First-principles data

Crystal	Symmetry	experimental value	Method	net spin moment [Bohr magnetons per atom]
L12 AlNi3	-	saturation moment per atom = 0.0575 μB (L12)	r²SCAN	0.23
Cd7MnSeTe7	No. 25	-	HSE	0.31